r²SCAN run on rutile VO2(110), O termination above V2O2 finished: sphere-integrated magnetic moment of the topmost vanadium atoms = 0.73 Bohr magnetons
r²SCAN run on Ni2AlO4(111) in Fd-3m, No. 227, a half layer of Ni termination above Al finished: sphere-integrated magnetic moment of the topmost nickel atoms = 1.53 Bohr magnetons
r²SCAN run on Ba4Ir2O9(01-12) in P-3m1, No. 164, a half layer of O termination above Ir, 2 O and BaO finished: sphere-integrated magnetic moment of the topmost iridium atoms = 0.87 Bohr magnetons
r²SCAN run on Ni5Pt2(001) in C2/m, No. 12, Ni termination above Ni and Pt finished: sphere-integrated magnetic moment of the topmost nickel atoms = 1.10 Bohr magnetons, sphere-integrated magnetic moment of the topmost platinum atoms = 0.35 Bohr magnetons
r2SCAN+U run on Zn3V4(PO4)6 in P-1, (001) surface, ending in O over V, O and P finished: sphere-integrated magnetic moment of the topmost vanadium atoms = 1.43 Bohr magnetons
r²SCAN run on LiSr3IrO6(010) in C2/c, No. 15, 2 Sr termination above 2 O finished: sphere-integrated magnetic moment of the topmost iridium atoms = 0.77 Bohr magnetons
r²SCAN run on K3Mn2O8(0001) in R-3m, No. 166, K termination above 3 O finished: sphere-integrated magnetic moment of the topmost manganese atoms = 0.38 Bohr magnetons
r²SCAN run on BaMn2As2(001) in I4/mmm, No. 139, a half layer of Ba termination above As (remark: The ionisation energy lies outside the usual range, so it may be wrong) finished: sphere-integrated magnetic moment of the topmost manganese atoms = 3.93 Bohr magnetons
r2SCAN+U run on monoclinic FeNbO4 in P2/c, (010) surface, ending in 2 O over Fe finished: sphere-integrated magnetic moment of the topmost iron atoms = 3.79 Bohr magnetons
r2SCAN+U run on K2V3O8(100) in P4bm, No. 100, K termination above O and VO finished: sphere-integrated magnetic moment of the topmost vanadium atoms = 0.01 Bohr magnetons
r²SCAN run on Rb2NbF6(10-10) in P-3m1, No. 164, RbF termination above 2 F finished: sphere-integrated magnetic moment of the topmost niobium atoms = 0.46 Bohr magnetons
r²SCAN run on V3Sn(010) in Cmcm, No. 63, VSn termination above 2 V finished: sphere-integrated magnetic moment of the topmost vanadium atoms = 1.81 Bohr magnetons